First-principles data

LDA gives a 2D form of Ga₈S₄SeTe₃ a calculated bandgap energy of 1.15 eV.